DFT results

[r²SCAN+rVV10] amorphous Hf70Al24La6 oxide (remark: a learned potential made the glass): density = 7.994 g cm⁻³, E = 146 GPa, average cation coordination = 6.03, mean bond length = 2.083 Å, energy of formation = -3.63 eV atom⁻¹